1. MnAu3 [I4/mmm]: PBEsol+DMFT largest persistent d-electron local moment in the paramagnet 3.896 μ_B, largest instantaneous d-shell moment m_inst 3.977 μ_B
2. Sc₂SbBi [Pbcm, no. 57], (010) surface, t_film = 3.6 Å: v2-sregTM ionization potential 5.05 eV
3. orthorhombic BaCu₂S₂, (001) surface, t_film = 10.2 Å: r2SCAN+D4 electron affinity χ 1.86 eV
4. TiCuAl [I4mm], Zn substituting for Cu, 1 in 9: r2SCAN meta-GGA electronic DOS in a window of about ±0.4 eV centered on the Fermi energy 0.625 states/eV per atom
5. zinc orthosilicate [I4̄2m, no. 121]: DFT-LDA (remark: doubtful: it includes the strain energy of another functional's geometry) E_f -2.26 eV/atom; vs expt.: Zn2SiO4 (R-3): formation enthalpy -1636.7 kJ/mol (298 K)
6. Au₂PdSn [I4̄m2, no. 119], (100) surface, t_film = 4.1 Å: HSE06 hybrid DFT (remark: doubtful) electronic DOS in a window of about ±0.2 eV centered on the Fermi energy 0.253 states/eV per atom
7. LaFe [R-3m]: DFT (PBEsol) (remark: without LO-TO splitting) highest optical phonon frequency at Γ 286 1/cm
8. Hf₅CdSi₄ [P4/m, no. 83], middle impurity pair: MACE-MPA-0 (machine-learned potential) pairwise interaction energy ΔE_int (positive = repulsive) -0.242 eV
9. Mn₂AlSi [I4/mmm, no. 139], (100) surface, t_film = 5.6 Å: r2SCAN meta-GGA mean nearest-neighbour distance 2.549 Å, separation of the film's two opposite outermost atomic planes 4.091 Å, shortest interatomic contact 2.512 Å
10. thortveitite-type scandium digermanate, Ti_Sc defect, 1-in-6 replacement: Hartree-Fock M_tot per cell 1 μ_B, largest local magnetic moment (spin contribution) 0.792 μ_B
11. Zr4AuGa [P4/mcc]: r2SCAN meta-GGA atomic volume 20.8 Å^3/atom
12. ZnBi₂F₁₂ [P1̄, no. 2]: rVV10 E_f -2.00 eV/atom
13. Tl₂HgSe₂ [P2₁/c, no. 14], Se_Hg× defect, 30 atoms per supercell, pure elements as reference: PET-OMat-S (machine-learned potential) formation energy E_f 1.18 eV
14. ZrPd₂Sb [P6₃/mmc, no. 194], Ga_Sb defect, 1-in-8 replacement: HSE06 hybrid DFT substitutional energy -0.20 eV
15. Y₈CTe₃S₃ [R3̄m, no. 166], V_Y× defect (5-fold site), 30 atoms per supercell, pure elements as reference: r2SCAN meta-GGA formation energy E_f 1.89 eV
16. LaPd₂Al₂ [P4/nmm, no. 129], La_Al× defect (4-fold site), calculated in a cell of 30 atoms: r2SCAN meta-GGA average outward displacement of the defect's nearest neighbors 0.202 Å, largest host-atom relaxation distance 0.222 Å